Computed values

hybrid DFT (HSE06) run on a Si vacancy with added 2 H near the interface of Si3N4 on Si(001), 3.8 Å into the Si from interface 1 (remark: one site in one model; includes a wider rearrangement of the stack; not checked against measurements) finished: binding energy (positive if bound) relative to 2 separate atoms of interstitial H 8.5 Å into the Si (Fermi level at the VBM of Si) = 2.75 eV